1. Sr2SnO4 (space group Cmce), Cd substituting for Sn, 1 in 4: DFT-PBEsol net spin moment of the cell 1.995 μB, largest spin moment on one atom 0.283 μB
2. hexagonal Hf2Zr3Sb3 (space group P6_3/mcm, hexagonal), titanium-for-hafnium substitution (Ti_Hf), 1 out of 8: MS1 (remark: doubtful: it includes the strain energy of another functional's geometry) substitution energy -0.20 eV